Calculated properties

compound & system & theory & remark & change in vacuum-level discontinuity on dopant incorporation (surface with positive polarization charge minus surface with negative polarization charge) [eV] \\
\hline
a free-standing (111) film of 6 cation layers cut from polar orthorhombic (Pca21) HfO2 & polar axis c, 1×2 cell, with 2 × (OH⁻ added on the positive face and H⁺ added on the negative face), doped with 1 Si for Hf per 90 Å² cell, dopants in the middle layers & LDA on r2SCAN+rVV10 geometries & not checked against measurements; sensitive to the arrangement of H; its sign can depend on which middle layer the dopants took & -0.10 \\
polar o-phase (Pca21) Hf$_{0.5}$Zr$_{0.5}$O$_{2}$ (001) film with 6 layers of metal ions and vacuum on both sides & polar axis c, Hf and Zr in alternating planes, 1×2 cell, with 2 OH⁻ on the positive face and 2 H⁺ on the negative face, doped with 1 Ca for Hf and 1 O vacancy per 53 Å² cell, dopants in the outermost cation layer at the negative face & LDA on r2SCAN+rVV10 geometries & not checked against measurements; sensitive to the arrangement of H & -0.81 \\